Calculated properties

DFT-r2SCAN gives Ag2CdGeSe2Te2 [C2, no. 5] ([010] axis strained uniaxially by +0.5%) a computed minimum direct band gap of 0.251 eV.

HSEsol predicts that SiGe3 [R-3m] has a computed minimum direct band gap of 1.104 eV.